DFT results

Mg<sub>3</sub>ZnSe<sub>2</sub>Te<sub>2</sub> in R3m | HLE17 | calculated smallest direct gap: 2.273 eV
Ba<sub>2</sub>SrSb<sub>2</sub> in P-3m1 | EV93 | calculated smallest direct gap: 0.967 eV
Ba<sub>2</sub>SrSn<sub>2</sub>O<sub>7</sub> in I4/mmm, at 15 gigapascals | MS2 | calculated smallest direct gap: 3.940 eV
Pb<sub>4</sub>AtI<sub>7</sub> in Cm | r2SCAN meta-GGA | calculated smallest direct gap: 2.530 eV